Simulation summary

When the gas-phase dissociative electron attachment e⁻ + Mn(allyl) → Mn + allyl⁻ is calculated with CCSD(T)//ωB97X-D3(BJ) (remark: not checked against measurements), the thermochemical onset at 0 K is 0.63 eV.

We ran transition-state theory on CCSD(T)//PBE0-D3(BJ) on the gas-phase reaction InMe3 + HF → InMe2F + CH4 (remark: not checked against measurements; the barrier from the reactants' complex may be much higher) and found that its log10 of the pseudo-first-order rate constant in s⁻¹ at 100 Pa of co-reactant and 200 °C is 2.0, its log10 of the pseudo-first-order rate constant in s⁻¹ at 100 Pa of co-reactant and 300 °C is 2.2 and its log10 of the pseudo-first-order rate constant in s⁻¹ at 100 Pa of co-reactant and 400 °C is 2.4.

When a pair of neutral Ar and Kr atoms in vacuum (lowest electronic state identified) is calculated with scalar-relativistic r2SCAN, the HOMO energy at 1.8 Å is -3.87 eV, the HOMO energy at 2 Å is -5.45 eV, the HOMO energy at 2.2 Å is -6.74 eV, the HOMO energy at 2.4 Å is -7.70 eV, the HOMO energy at 2.6 Å is -8.38 eV and the HOMO energy at 2.8 Å is -8.85 eV.

When the etch step (*Si)SiCl3 → *SiCl + SiCl2(g) (SiCl2 leaving; once the site has reacted with 2 HCl) on (111) surface of silicon with one H atop every top-layer Si atom (1.15 nm² surface cell) is calculated with rev-vdW-DF2//r2SCAN+rVV10 (remark: r2SCAN+rVV10 missed its lab check on barriers), the overall activation energy with desorption included, taken as the largest climb from any state to a later one is 1.59 eV.

We ran RPA@PBEsol//r2SCAN+rVV10 on SiCl4 adsorbed on bare Cu(111) (coverage 1.14 per nm², intact) (remark: not checked against measurements; at best metastable, as a reacted form is lower in r2SCAN+rVV10) and found that its adsorption energy (negative if bound) is -0.29 eV.

We ran TASK on r2SCAN geometries on 4H-SiC (P63mc) with As on 0.781% of the C sites (3.8×10²⁰ cm⁻³) (periodic array of neutral dopants, site beside 4 Si (hexagonal), at the undoped r2SCAN lattice, site symmetry 3m, no spin-orbit coupling) (remark: the same calculation in HSE06 missed its lab check; another form is close in energy, and other methods may prefer it) and found that its computed energy gap change of the dopant-free host with an equal number of excess electrons in a homogeneous neutralizing background is -0.010 eV, its Drude effective mass of the pure host with as many conduction electrons on a homogeneous positive background is 0.390 m_0 and its unscreened plasma energy Ep of the undoped host with an equal conduction-electron density on a uniform positive background is 1.16 eV.

When a Ga atom (with a share of the trapped electrons; neighbours O at 1.84, 1.89 and 2.03 Å; nearest metal Ga at 2.57 Å; 1.54 Å from the defect) at an O vacancy (charge 0; the missing O was bonded to 3 Ga; nearest metals Ga at 1.4 Å, Ga at 1.5 Å, Ga at 2.3 Å, Ga at 2.7 Å and Ga at 3.4 Å) in amorphous InGaO_x (In/Ga = 1/5) is calculated with HSE06 on r2SCAN geometries (remark: such values missed their lab check; a learned potential made the glass; includes a lasting rearrangement of the glass), the C_Q (e²qQ/h) of ⁷¹Ga is -27.8 MHz and the ηQ is 0.86.

We ran HSE06-D3(BJ)//r2SCAN+rVV10 on the reaction O-GaMe2* + O3 → O-GaMe(OOOMe)* (oxidant's insertion; following O-H* + GaMe3 → O-GaMe2* + CH4; the grafted Ga is bonded to one O and one OH of the surface) on hydroxylated β-Ga₂O₃(010) with a terminal-OH coverage of 5.8 per nm² and a bridging-OH coverage of 5.8 per nm² (1.37 nm² surface cell) (remark: not checked against measurements; an electron probably moves on adsorption; the surface has already gained unpaired spins) and found that its E_ads of the unreacted molecule (negative = bound) is -0.33 eV.